Computed values

Q: What does r²SCAN give for SrZnPF in P4/nmm?
A: The ΔEf is -2.12 eV/atom.

Q: What does r2SCAN+rVV10 give for SiCH₂Br₂ in C222₁, no. 20?
A: The ΔEf is -0.54 eV/atom.

Task: estimate the r²SCAN result for YbH₂ in P6̄2m, no. 189.
Answer: ΔEf -0.70 eV/atom
In experiments on YbH2 (Pnma), the formation enthalpy is -42.1 kcal/mol (298 K).

Q: What does r²SCAN give for K₃MgIrH₆ in P312, no. 149?
A: The ΔEf is -0.34 eV/atom.

Q: What does r²SCAN give for Tl₂BiF₅ in C2, no. 5?
A: The ΔEf is -2.22 eV/atom.

Task: estimate the GGA-PBEsol result for LiBS2 in I-42d.
Answer: ΔEf -0.84 eV/atom

Q: What does r²SCAN give for TlPb4CuTe5 in I-4?
A: The ΔEf is -0.39 eV/atom.

Task: estimate the r²SCAN result for CrVO4-type GaPO₄ in Cmcm, no. 63.
Answer: ΔEf -2.28 eV/atom
When GaPO4 (trigonal, P3121) is measured, the formation enthalpy is -1413 kJ/mol.